Computed values

We ran HSE06 on r2SCAN geometries on an O atom (bonded to 1 In, 1 Ga and 1 Zn; 2.36 Å from the defect) at an O vacancy holding one H (charge -1; as H on metal; the missing O was bonded to 2 Ga and 1 Zn; nearest metals Ga at 1.6 Å, Zn at 1.7 Å, Ga at 2.1 Å, Ga at 3.1 Å and Zn at 3.5 Å) in a-InGaZnO₄ obtained at a quenching rate of 3 K ps⁻¹ (remark: such values missed their lab check; a learned potential made the glass; it may ionize in a larger cell; metals trap two of the electrons, and in HSE06 such forms are almost never as stable as charge +1; the sign means little, as η is near 1) and found that its quadrupole coupling C_Q of ¹⁷O is -4.40 MHz.